Compound; Space group; Functional; K_0 [GPa]
MnSiP₅; P1̄; DFT (r2SCAN); 128